First-principles data

ωB97M-V/SMD//B3LYP-D4 gives the Si-N cleavage reaction in silicon nitride wet etching by aqueous NH2O⁻ (model cluster Si(NHSiH3)3-NH2) (3 further explicit waters, etchant at 1 mol/L, associative path) (remark: this method missed its lab check) an electronic energy of the first transition state relative to the separated reactants (Si-O forms and H transfer) of -9.2 kJ/mol, an electronic energy of the first intermediate relative to the separated reactants (adduct) of -53.5 kJ/mol, an electronic energy of the second transition state relative to the separated reactants (H transfer) of -34.1 kJ/mol and an electronic energy of the second intermediate relative to the separated reactants (adduct) of -74.6 kJ/mol. ωB97M-V/SMD//B3LYP-D4 predicts that the aqueous cleavage of the Si-C bond of SiF3-C≡CH (a cluster model of a low-k film, as made or after a plasma) by water (3 further explicit waters, in pure water, associative path) (remark: this method missed its lab check; no saddle was found, so a constrained structure stands in for it) has an electronic energy of the first transition state relative to the separated reactants (Si-O forms) of -20.1 kJ/mol.